Simulation summary

Formula, Case, Method, Remark, 0 K thermochemical limit for the reaction [eV]
gas-phase dissociative ionization e⁻ + AlMe2(CH2SiMe3) → AlMe(CH2SiMe3) + CH3⁺ + 2 e⁻, -, ωB97M-V//ωB97X-D3(BJ), not checked against measurements, 13.39
dissociative ionization of gas-phase PFBr₂ by electron impact to give PBr₂⁺ + F + 2e⁻, -, CCSD(T)//ωB97X-D3(BJ), not checked against measurements, 13.27
gas-phase dissociative electron attachment e⁻ + GaMe(Me-amd) → Ga(Me-amd) + CH3⁻, "Me-amd: N,N'-dimethylacetamidinato", ωB97M-V//ωB97X-D3(BJ), not checked against measurements, 1.19
gas-phase ion-pair formation e⁻ + iPrOH → CH3CHOH⁺ + CH3⁻ + e⁻, parent molecule: isopropanol, ωB97M-V//ωB97X-D3(BJ), not checked against measurements, 10.22